Simulation summary

formula  space group  case  functional  remark  result
the aqueous oxidation of the Si-H bond of SiH2(GeH3)-H (a cluster model of SiGe) by peracetic acid with HF  -  3 further explicit waters, etchant at 1 mol/L, its parts already together, multistep oxidation  r2SCAN-D4/SMD//B3LYP-D4  this method missed its lab check  reactant-complex free energy at 25 °C, referenced to the free reactants 26.2 kJ mol⁻¹; ΔG(INT) vs. separated reactants (adduct, 25 °C) 92.1 kJ mol⁻¹; TS2 free energy at 25 °C referenced to infinitely separated reactants (H-O bond making, Si-H and O-O bond breaking) 96.5 kJ mol⁻¹; ΔG of the product complex vs. separated reactants (25 °C) -387.4 kJ mol⁻¹
clean W(110)  -  C atom (bonded to H, O and C, and to 2 W of the surface) of intact adsorbed benzaldehyde, 0.88 nm⁻² coverage  r2SCAN+rVV10  -  bonded C–H distance 1.11 angstrom; bonded C–O distance 1.38 angstrom; d_C-C 1.46 angstrom; closest C–W contact distance to the surface 2.33 angstrom; longest adsorbate–surface C–W bond 2.72 angstrom; height relative to the topmost heavy atom of the surface before adsorption 2.0 angstrom
rutile GeO2  P42/mnm  Pt on Ge's site, net spin 1 μB at charge +1 and 0 μB at charge 0  DD-r2SCAN  such values missed their lab check  FWHM at 0 K of the luminescence from electron capture by a centre of charge +1 0.59 eV
bare Ru(0001)  -  band of the rock of CH3 bonded to N (the 2nd highest in wavenumber of 3 such; one mode per cell) at the reacting site before the step NMe2* → MeN=CH2* + H* (earlier: NMe2 is adsorbed alone), 1.0 nm² cell  rev-vdW-DF2  such values missed their lab check in r2SCAN+rVV10  harmonic wavenumber 1080 cm-1
gallium arsenide (GaAs)  -  (Zn_Ga–Ga_As) defect complex, charge state -1  r2SCAN meta-GGA  -  average Bader charge of 3 As atoms 5.1 Å from the defect center -0.66 e
pristine (-111) facet of m-HfO2  -  one impact of a neutral 50 eV Ar atom, incident at 75° from the normal, on a line that passes 0.52 Å from O at the top and 1.84 Å from Hf 0.9 Å below the top, slab at 0 K  r2SCAN+rVV10 on r2SCAN geometries  not checked against measurements; one trajectory, not a mean; too near zero to tell its sign  E_final − E_initial (relaxed slab + outgoing species at rest vs. untouched slab + free projectile) -0.01 eV
B on Si's site near the interface of pseudomorphic Si0.75Ge0.25 on Si(001)  -  in the silicon, 7.5 Å away from interface 1  HSE06 hybrid DFT  one site in one model; shallow levels aren't counted  stable charge state for E_F from E_V to E_C in Si0.75Ge0.25 -1 e
solid Mg(C9H15BN)2 (C9H15BN has SMILES CC1=CB(N(C)C)C=C(C)[CH-]1)  -  P21/c phase, molecular solid, 2 formula units in each primitive cell  r2SCAN-D4//rev-vdW-DF2  the same calculation in rev-vdW-DF2 missed its lab check on differences between like compounds; melting and decomposition are ignored; this method overstates metal-organics' vapor pressures, on average over tenfold; a very soft mode may overstate the entropy and pressure  vapour pressure at 25 °C expressed as log₁₀(p/Pa) -1.2; vapour pressure at 100 °C expressed as log₁₀(p/Pa) 2.7; vapour pressure at 150 °C expressed as log₁₀(p/Pa) 4.5; vapour pressure at 200 °C expressed as log₁₀(p/Pa) 5.9; subl. temp. (VP = 1 mmHg) 361 K
barium fluoride (BaF2)  Fm-3m, No. 225  fluorite lattice, pulled along [111], free to deform laterally and in shear  RPBE  -  true tensile stress at 12.5% strain 3.25 GPa; true tensile stress at 15% strain 3.18 GPa; true tensile stress at 17.5% strain 3.00 GPa
the aqueous cleavage of the Si-N bond of Si(NHSiH3)2(OH)-NHSiH3 (a cluster model of silicon nitride) by F⁻ with NH4⁺  -  3 further explicit waters, etchant at 1 mol/L, its parts already together, an alternative to the lowest path found, associative path  r2SCAN-D4/SMD//B3LYP-D4  this method missed its lab check; ωB97M-V's Si-N barriers are far below those from measured etch rates  ΔG‡ at 25 °C (maximum rise in G from the reactants or any prior minimum) 42.6 kJ mol⁻¹
transition state for conversion of SiH3N(CH3)2 and CH3SH into SiH3SCH3 and HN(CH3)2 by homogeneous vapor-phase protonolysis  -  singlet PES  ωB97X-D3(BJ)  -  r(Si–N) for the bond being broken 1.83 angstrom; Mayer bond order of the breaking Si–N bond 0.82; r(H–S) for the bond being broken 1.76 angstrom; Mayer bond order of the breaking H–S bond 0.52; bond-forming Si···S distance 2.93 angstrom; Mayer bond order of the forming Si-S bond 0.32
amorphous Al2O3 with 7.2 F per nm²  -  ligand transfer F* + NbCl5 → Cl* + NbFCl4, which hands Cl to a top Al atom (originally bonded to 2 O and 2 F), 1.11 nm² cell  RPBE//r2SCAN+rVV10  not checked against measurements; one patch of a glass that a learned potential made; the surface is metastable, as it has a lower form  adsorption energy of the reactant in the initial state, negative when bound -0.05 eV; overall reaction energy, separated reactants to separated products 0.03 eV; ΔE_rxn (separated reactants → adsorbed products, before desorption) 0.48 eV; desorption energy of the product molecule -0.45 eV